| crystal | space group | functional | energy of formation [eV/atom] |
|---|---|---|---|
| SrPbSCl2 | P2/m | rev-vdW-DF2 | -1.80 |
| hexagonal Au$_3$Ga$_2$Sr | P6/mmm | MS2 | -0.50 |
| rhombohedral Ag$_2$La$_4$MgZn | R$\bar{3}$m | optB86b-vdW | -0.22 |
| trigonal Al$_2$NbNi$_2$Pt$_3$ | P3m1 | DFT-PBEsol | -0.59 |